Calculated properties

When orthorhombic URe2 ((001)-plane biaxial strain: +2%) is calculated with HSE12s, the electronic density of states near the Fermi level (within about 0.4 eV) is 0.811 states/eV per atom.
When NbAuGa in P-6m2 (on the lattice of ZrAuGa) is calculated with DFT (PBEsol), the incompressibility is 108 GPa.
When Ge2Bi2S5 in P3m1, no. 156 (P3m1 site ordering, fraction of unlike pairs = 43%) is calculated with rev-vdW-DF2, the cell volume per atom is 24 Å³/atom.
When Cu2ZnSi2 in C2/m, no. 12 ((001)-plane biaxial strain: +2%) is calculated with r²SCAN+D4, the electronic density of states near the Fermi level (within about 0.2 eV) is 0.307 states/eV per atom.
When Li7TaO6 in R3, no. 146 ((10-10)-plane biaxial strain: -0.5%) is calculated with HSE06 hybrid DFT, the computed band-gap energy is 6.1 eV.
We ran MACE-MPA-0 (machine-learned potential) on DyZnSi in P-6m2 and found that its formation energy per atom is -0.6 eV atom⁻¹.
When In2GaAlP4 in R3m, no. 160 ((0001)-plane biaxial strain: -0.8%) is calculated with DFT (PBEsol), the cell volume per atom is 23 Å³/atom.
When C4H5BrN2O in P-1, no. 2 (P = 2 GPa) is calculated with rVV10, the lowest zone-center optical phonon frequency (negative if imaginary) is 44.30 cm⁻¹.
We ran DFT (PBEsol) on HgAsSb in P3m1, no. 156 ((0001)-plane biaxial strain: -1%) and found that its cell volume per atom is 25 Å³/atom.
We ran r2SCAN meta-GGA on MgIrRuNiC in Pmmm, no. 47 and found that its computed band-gap energy is 0.0 eV.
We ran DFT (PBEsol) on NbAu6Ag in C2/m, no. 12 (under uniaxial strain of -3.6% in the [001] direction, other dimensions fixed) and found that its electronic density of states near the Fermi level (within about 0.2 eV) is 0.446 states/eV per atom, its strain energy is 15.51 meV atom⁻¹ and its axial stress under uniaxial loading (tensile positive) is -8.322 GPa.
We ran r2SCAN meta-GGA on zinc-blende Si0.5Sn0.5 and found that its hole eff. mass (directional harmonic avg.) is 0.110 mₑ.
When Nb2V2B3 in C2/m (on the lattice of Nb2V2C3) is calculated with DFT-LDA, the electronic density of states near the Fermi level (within about 0.2 eV) is 0.407 states/eV per atom.
When Mn4Co3Ni in P4/mmm is calculated with DFT (PBEsol), the electronic density of states near the Fermi level (within about 0.2 eV) is 0.864 states/eV per atom, the spin polarization ratio near the Fermi energy is 60.63 %, the maximum spin magnetic moment on a single atom is 3.144 Bohr magnetons, the magnetocrystalline anisotropy K per atom (K > 0 for an easy axis) is -0.002 meV atom⁻¹, the Ku is -0.025 MJ/m³ and the orbital moment m_orb of the most strongly magnetic element is 0.011 Bohr magnetons.
We ran DFT (PBEsol) on Mg4SSe2Te in C222, no. 21 (-1.6% axial strain in the [001] direction) and found that its average electron effective mass is 0.20 mₑ.
We ran DFT-LDA on Sr2CaTi3O9 in Pm (remark: doubtful: it includes the strain energy of another functional's geometry) and found that its formation energy per atom is -3.8 eV atom⁻¹.
We ran DFT (PBEsol) on MnPt2Pd8 in C2/m, no. 12 (ferromagnetically ordered) and found that its electronic density of states near the Fermi level (within about 0.4 eV) is 1.357 states/eV per atom, its spin polarization ratio near the Fermi energy is 11.42 %, its Hill-averaged shear modulus GH is 67.91 GPa, its VRH Young's modulus is 183.9 GPa, its maximum spin magnetic moment on a single atom is 3.889 Bohr magnetons and its Poisson's ratio (Hill) is 0.354.
When YTa7O19 in P-6c2 (+1.5% biaxial strain in the (0001) plane, other dimensions held) is calculated with CAM-B3LYP, the computed band-gap energy is 7.8 eV.
When La2GeBr2 in P-3m1, no. 164 (keeping the La2SiBr2 lattice) is calculated with GW (G0W0@HSE06), the computed minimum direct band gap is 0.904 eV.
We ran HSE06+D3(BJ) on C4H4GaI3N2 in P-1, no. 2 ((001)-plane biaxial strain: -1.6%) (remark: doubtful: the result may have an error that comes from the set-up or the analysis) and found that its average electron effective mass is 5.50 mₑ.
When Cu2FeGeSe4 in Pmn21, no. 31 is calculated with MACE-MPA-0 (machine-learned potential) (remark: not the ground state), the cell volume per atom is 22 Å³/atom.
When NdNi4Cu in Cmmm, no. 65 is calculated with DFT (PBEsol), the formation energy per atom is -0.2 eV atom⁻¹.
We ran DFT (PBEsol) on YCu2Si2 in I4/mmm (at 16 GPa) and found that its 589 nm reflectivity is 51.64 %, its real refractive index (589 nm) is 3.210, its imaginary refractive index (589 nm) is 2.971, its real refractive index (193 nm) is 1.615 and its imaginary refractive index (193 nm) is 2.351.
When Pd5Co2SiGe3 in P3m1, no. 156 (keeping the Ni5Co2SiGe3 lattice) is calculated with DFT (PBEsol), the electronic density of states near the Fermi level (within about 0.4 eV) is 0.433 states/eV per atom.